First-principles data

As measured, Co (Fm-3m) has a mean surface energy of 2.282 J/m² (high temperature, near melting point). Calculations on cobalt(111) surface (Fm-3m) (6.0 Å thin film) with PBEsol+SOC yield a specific surface energy of 2.5 J/m2.
With HISS, we obtain for Cu3Sn(10-10) surface (P63/mmc) (4.8 Å thin film) (remark: doubtful: it includes the strain energy of another functional's geometry) a specific surface energy of 0.9 J/m2.
With r²SCAN, we obtain for Ni6SnTeSe(100) surface (I4mm) (5.6 Å thin film) (remark: doubtful: the cells may differ in a second way, such as a distortion that only some of them made, so their differences needn't come from the stated change) a mean nearest-neighbour distance of 2.391 Å, a vertical distance between the film's topmost and bottommost nuclei of 6.670 Å and a shortest nearest-neighbor distance of 2.280 Å.
Calculations on Ga2Te2S3 (C2/m) with BEEF-vdW (remark: doubtful) yield a reciprocal of the direction-averaged inverse hole effective mass of 0.244 m_0.
Calculations on a neutral Fr vacancy in FrRb2Ag3Sb2 (R-3m) (32-atom cell) with HLE17 yield a max. atomic spin moment ms of 0.053 μB.
With HSE06, we obtain for Ca2Cu4GeAs3 (P-4m2) an electronic DOS in a window of about ±0.4 eV centered on the Fermi energy of 0.212 states/eV per atom.
Calculations on Sc2InAlN4 (Pmm2) with HSE06 yield an E_form of -1.2 eV/atom.
With PBEsol, we obtain for the (101) surface of MgZr (P4/nmm) (8.7 Å film) an electronic DOS in a window of about ±0.2 eV centered on the Fermi energy of 1.044 states/eV per atom.
Calculations on a neutral tin vacancy (9-fold site) in SrPdSn3 (I4mm) (supercell size: 25 atoms) with TASK yield an electronic DOS in a window of about ±0.4 eV centered on the Fermi energy of 0.321 states/eV per atom.
Calculations on AuCoO2 (R-3m) with HSE06 yield a theoretical bandgap of 1.4 eV.
Calculations on ZnInAsTe(11-20) surface (R3m) (6.4 Å thin film) with r2SCAN+rVV10 yield an electron affinity of 4.3 eV.
With HSE06, we obtain for CaHOF(100) surface (Pmn21) (7.0 Å thin film) a specific surface energy of 0.7 J/m2.
With r²SCAN, we obtain for CsC2N5(001) surface (C2/c) (9.0 Å thin film) a mean nearest-neighbour distance of 1.527 Å, a vertical distance between the film's topmost and bottommost nuclei of 6.380 Å and a shortest nearest-neighbor distance of 1.156 Å.
With PBEsol, we obtain for Ti2NbRh3 (P4/mmm) a stiffness matrix element C33 of 284.9 GPa, a stiffness matrix element C44 of 78.68 GPa, a Poisson's ratio (Hill) of 0.370, a longitudinal sound speed in the polycrystalline material of 5.708 km s⁻¹, a transverse elastic wave velocity in the polycrystal of 2.594 km s⁻¹ and a Debye temperature derived from elastic moduli of 355.2 K.
Calculations on BaAuZnGa2 (I-4m2) with PET-OMat-S (machine-learned potential) yield a stiffness matrix element C44 of 19.73 GPa, a Poisson's ratio (Hill) of 0.368, a longitudinal sound speed in the polycrystalline material of 2.940 km s⁻¹, a transverse elastic wave velocity in the polycrystal of 1.345 km s⁻¹ and a Debye temperature derived from elastic moduli of 157.9 K.
With PET-OMAD-S (machine-learned potential), we obtain for BeZn4Te5 (Cm) a volume of 27 Å3/atom.